Calculated properties

## short-circuited capacitor of tetragonal P4mm PbTiO3 (001) between a SrO-terminated SrRuO3(001) bottom electrode and a SrO-terminated SrMoO3(001) top electrode, 17 cation planes thick, ending in TiO2, cubic perovskite SrRuO3 and cubic perovskite SrMoO3 strained to fit the film, abrupt single-domain model, polarized away from the top interface, reached by spontaneous reversal from the opposite polarity, at the interface that the polarization points toward
r2SCAN+rVV10 results
remark: not checked against measurements; the film reconstructed here
areal density of contacts between titanium in the film and strontium in the electrode: 26.6 per nm²
closest Ti(film)···Sr(electrode) contact: 3.44 Å
average Ti–Sr contact length (Ti in the film, Sr in the electrode): 3.44 Å
areal density of contacts between lead in the film and strontium in the electrode: 6.6 per nm²
closest Pb(film)···Sr(electrode) contact: 4.00 Å
average Pb–Sr contact length (Pb in the film, Sr in the electrode): 4.00 Å